Computed values

compound	case	functional	remark	segregation energy from an interstitial site in bulk MoSi2 (negative if bound) (most stable site) [eV]
O interstitial at the (112)[1-10] symmetric tilt GB in C11b MoSi2	A = 0.82 nm² per solute	DFT (PBEsol)	not checked against measurements	-1.81
B (interstitial) at the commensurate heterointerface of tetragonal-structure MoSi2(110) and Ru(0001)	one solute per 1.24 nm² of interface, lattice-matched at 7:19 surface cells with a 4.2° twist, mismatch strain of 1.6% and 1.3% taken up by Ru	DFT (PBEsol)	not checked against measurements; an idealized interface, with no sites tried inside the Ru	-1.71